| formula | space group | system | method | remark | result |
|---|---|---|---|---|---|
| tetragonal V₂ZrCaO₈ | I4̄m2 | (100) face, 3.5 Å thick film | LDA+U | doubtful: it includes the strain energy of another functional's geometry | specific surface energy 0.8 J m⁻² |
| monoclinic Al₂Ga₃InAs₆ | C2 | - | DD-r²SCANH | - | calculated widest gap in the density of states around EF 1.809 eV; calculated gap between the highest occupied and lowest unoccupied levels 1.809 eV |
| monoclinic ordered SrAl₀.₇₅In₀.₂₅ | Pm | - | r²SCAN+D4 | - | ΔEf -0.3 eV per atom |
| monoclinic Sr₂SbSnP | P2₁/m | (010) face, 17.6 Å thick film | DFT-r2SCAN | - | CBM depth below vacuum 3.5 eV |
| orthorhombic IrHf₂Si₂ | Immm | (100) face, 7.5 Å thick film | DFT-r2SCAN | - | avg. NN distance rNN 2.537 Å; separation of the film's two opposite outermost atomic planes 5.928 Å; shortest interatomic contact 2.341 Å |
| Ti6GaSi | P-6m2 | neutral Ti vacancy (site 2 of 2), 24-atom cell, from the pure elements | LAK | doubtful: it includes the strain energy of another functional's geometry | formation energy E_f 1.6 eV |
| tetragonal Al₄Ag₅ | I4/mmm | - | vdW-DF-cx | - | calculated bandgap energy 0.0 eV |
| triclinic Ga₄Cu₇Au₃ | P1̄ | neutral Cu vacancy (next to 1 Au, 6 Cu and 4 Ga), 28 atoms per supercell | r²SCAN+SOC | - | average DOS within approximately ±0.4 eV of the Fermi level 0.290 states/eV per atom |